Simulation summary

## orthorhombic ordered Cd0.75Hg0.25Se0.75S0.25 (Amm2)
WC results
Cd3HgS4–Cd3HgSe4 mixing energy (Amm2 endmembers as reference): 5.080 meV/atom